Simulation summary

Crystal; Symmetry; Functional; Result
CsPdO6Br; P312; r2SCAN+D3(BJ)-ATM; enthalpy of formation -0.35 eV/atom
Pb₆PdPtSr₂; Amm2; WC; density of states N(E) averaged over approximately E_F ± 0.2 eV 0.419 states/eV per atom